First-principles data

At the r2SCAN level, LaPd₈ (I4/mmm, No. 139) shows a states at the Fermi level per eV per atom of its element (La 5d) of 0.16, a states at the Fermi level per eV per atom of its element (La 4f) of 0.018 and a states at the Fermi level per eV per atom of its element (Pd 4d) of 0.95. At the r2SCAN shifted to the HSE06 gap level, beta-Li₃N (P6₃/mmc, No. 194) shows a refractive index at long wavelengths of 2.13, an electronic permittivity of 4.53, a refractive index at 589 nm of 2.24, a birefringence at long wavelengths of 0.132, a birefringence at 589 nm of 0.175 and an onset of direct absorption at 1 per μm of 3.34 eV. When Li3N (P6/mmm) is measured, the refractive index is 2.12 (at 589 nm). At the r2SCAN+U level, Ba₄CoO₁₀Ti₂ (Cmce, No. 64) shows an energy above hull of 0.0 meV/atom and a density of 5.79 g/cm³. According to r2SCAN, La2RuRh3 (P63/mmc) has a volume of 18.7 Å³/atom. According to r2SCAN, lomonosovite (Na₅O₁₃PSi₂Ti₂) has a formation energy of -2.79 eV/atom. According to r2SCAN, Cu₃MnZn₁₂ (P4/mmm, No. 123) has a bulk modulus of 110 GPa. At the r2SCAN level, Rh₄Sb₄Sr₃ (Immm, No. 71) shows a resistivity times mean free path along worst axis of 55.5 ×10⁻¹⁶ Ω m². According to r2SCAN, Tm(HCO2)3 (R3m) has a hole mass (in the ab plane) of 30 m_e and a hole mass (along c) of 0.69 m_e. At the r2SCAN level, Al₂O₃ (C2/m, No. 12) shows a bulk modulus of 215 GPa. Measurements on Al2O3 (R-3c) find a bulk modulus of 250 GPa (ceramic, hot-pressed, density 3.92 g/cm3, ultrasonic velocity). At the r2SCAN+rVV10 level, B₂Br₈KRb (R3̄, No. 148) shows a band centre from the valence band top (filled shells, Br 4p) of -1.56 eV. According to r2SCAN+rVV10, C₂₃H₂₈N₂O₅ (C2, No. 5) has a distance to the next valence band of 0.20 eV. According to r2SCAN, F₅Rb₄Tl (I4, No. 79) has a distance to the next valence band of 1.53 eV. At the r2SCAN level, HfMg₄Sc₅ (P4/mmm, No. 123) (remark: metallic, and in good metals electrons carry most of the heat) shows a bulk over shear modulus of 1.80, a longitudinal sound speed of 5.18 km/s, a transverse sound speed of 2.92 km/s, a mean sound speed of 3.25 km/s, a Debye temperature of 338 K and a minimum lattice thermal conductivity of 0.75 W/(m K). At the r2SCAN level, Pd₃SrZn₂ (P6/mmm, No. 191) shows a mean Bader charge (Sr) of 1.41 e, a mean Bader charge (Pd) of -0.63 e and a mean Bader charge (Zn) of 0.24 e. According to r2SCAN, Mg3Ni20P6 (Fm-3m) has a reflectance (450 nm) of 50 %, a reflectance (550 nm) of 47 %, a reflectance (633 nm) of 57 % and a reflectance (650 nm) of 60 %. At the r2SCAN level, K3RuH7 (Fmm2) shows a formation energy of -0.34 eV/atom. At the r2SCAN level, GeN₂OSi (Cm, No. 8) shows a formation energy of -1.24 eV/atom. At the r2SCAN level, GeInPdPt₄ (P4/mmm, No. 123) shows a mean Bader basin volume (Pd) of 15.5 Å³, a mean Bader basin volume (Pt) of 18.6 Å³, a mean Bader basin volume (In) of 13.3 Å³ and a mean Bader basin volume (Ge) of 10.8 Å³. At the r2SCAN level, AlCOY (P6₃mc, No. 186) shows a formation energy of -1.84 eV/atom. At the HSE06 level, AgO₈P₂Sb (P3̄, No. 147) shows a calculated band gap of 4.15 eV. According to r2SCAN, MgPdPt4As (P4/mmm) has a colour CIELAB (L*) of 84, a colour CIELAB (a*) of -2, a colour CIELAB (b*) of 1 and a colour CIELAB (C*) of 3. At the r2SCAN level, NiRh₂ (Immm, No. 71) shows a mean Bader charge (Ni) of 0.19 e and a mean Bader charge (Rh) of -0.10 e. According to r2SCAN+rVV10, Br₆Fr₅Na (C2/m, No. 12) has a formation energy of -1.88 eV/atom. At the r2SCAN level, Ga₃Nb₇ (C2/m, No. 12) shows a nearest neighbours (Nb–Ga) of 2.68 Å and a nearest neighbours (Nb–Nb) of 2.76 Å.